Task: estimate the GGA-PBEsol result for the cadmium zinc telluride CdZnTe2 (I-42d).
Answer: E − E(P-4m2) -8.42 meV/atom